Calculated properties

crystal & symmetry & method & result \\
\hline
Ag2ZnScF7 & Imm2, no. 44 & hybrid DFT (HSE06) & calculated energy band gap 4.0 eV \\
SrMgRh & P4/nmm, no. 129 & DFT (r2SCAN) & formation energy from the elements -0.3 eV per atom \\
TiWMn2 & P4/mmm, no. 123 & DFT (r2SCAN) & titanium 3d occupation number per atom 2.9; occupied Ti 3d band centre relative to EF -2.19 eV; tungsten 5d occupation number per atom 5.0; occupied W 5d band centre relative to EF -3.18 eV; manganese 3d occupation number per atom 6.0; occupied Mn 3d band centre relative to EF -1.93 eV \\
CoIr2Ge4 & C2/m, no. 12 & DFT (r2SCAN) & formation energy from the elements -0.2 eV per atom \\
BaTiF5 & C2/c, no. 15 & r2SCAN+U & net magnetization 0.0 μB/atom \\
NiTa2O6 & P42/mnm & r2SCAN+U & ab-plane effective electron mass 3.8 m0; electron effective mass along c 1.1 m0 \\
SrAu2F8 & I422 & DFT (r2SCAN) & conduction-band effective mass 3.50 m0 \\
Ag5SbS6 & C2/m, no. 12 & DFT (r2SCAN) & absorptive part of the interband relative permittivity at 0.5 eV 70; absorptive part of the interband relative permittivity at 0.75 eV 29; absorptive part of the interband relative permittivity at 1 eV 19; absorptive part of the interband relative permittivity at 1.25 eV 11; absorptive part of the interband relative permittivity at 1.5 eV 6.1; absorptive part of the interband relative permittivity at 2 eV 3.7 \\